Calculated properties

compound & symmetry & system & method & result \\
\hline
tetragonal FeCo$_2$Ga$_4$ & I4/mmm & biaxially strained by +2.4% in the (001) plane & PBEsol & strain perpendicular to the (001) plane -2.715 % \\
orthorhombic Co$_5$Ni & Cmmm & uniaxial strain ε = +0.8% along [100] & LDA & density of states N(E) averaged over approximately E$_F$ ± 0.2 eV 1.183 states/eV per atom; spin polarization ratio near the Fermi energy -71.82 %; largest local magnetic moment (spin contribution) 1.612 μB \\